r2SCAN+rVV10 gives Pnma BaH2(100) on Fm-3m KCl(100), fit 2 an interfacial work of separation of 0.252 J/m², a shortest nearest-neighbour distance across the interface of 2.62 Å and an interface dipole potential of 1.32 eV.
r2SCAN+rVV10 with HSE06 band edges predicts that Im-3m Na(110) on Cmcm BaPdS2(010) (remark: this method failed a lab check: a barrier's change between two metals on one substrate) has an n-type Schottky barrier height of 0.142 eV and a p-type Schottky barrier height of 1.06 eV.